## VK2F6 in I4/mmm, bands: r2scan
constrained RPA (on r2SCAN's bands without spin) results
U_cRPA (frontier d bands): 6.9 eV
JH (cRPA, frontier d bands): 0.51 eV
U/W for the frontier d manifold in the constrained random-phase approximation: 29.94
ratio (cost of electron transfer between two ions)/(orbital broadening by hopping): 39.47

## TiUPa in P-6m2
r²SCAN results
largest local moment: 0.84 Bohr magnetons
Js: 0.00 T
magnitude of the spin polarisation of the Fermi-level density of states: 0.0 %
E(lowest non-FM order) − E(FM): -39 meV per magnetic atom

## beta-AlLi5O4
r²SCAN results
ρ: 2.27 g/cm3
decomposition energy ΔEd (compound minus competing phases): 5 meV/atom
cohesive energy Ec: 4.67 eV atom⁻¹
experiment: AlLi5O4 (phase not stated): density = 2.22 g/cm³

## SrNb3O6 in Immm
r²SCAN results
magnetic moment: 0.1 Bohr magnetons per atom

## Ba3TeO6 in Fm-3m
AFQMC on the volume (against r2SCAN) results
relative change in cell volume on going from DFT to auxiliary-field QMC: -1.0 %

## CrCoO3 in Pnma
r2SCAN+U results
ΔEf: -1.7 eV atom⁻¹

## Sn2In3Au4 in P63/mmc
r²SCAN results
volume: 23 A^3/atom

## CrLiRbO4 in P31c
r2SCAN+rVV10 results
magnetic moment: 0.0 Bohr magnetons per atom